DFT results

We ran optB88-vdW//r2SCAN+rVV10 on HfCl4 adsorbed on a full inhibitor layer of CF3COOH (bound by CF3COOH + OH* → C2O2F3* + H2O; 4.2 per nm²) on a-HfO$_2$ (6.7 OH/nm²) (1.19 nm² cell) (remark: not checked against measurements; one patch of a glass that a learned potential made) and found that its energy of molecular adsorption, with negative values meaning bound is -0.65 eV.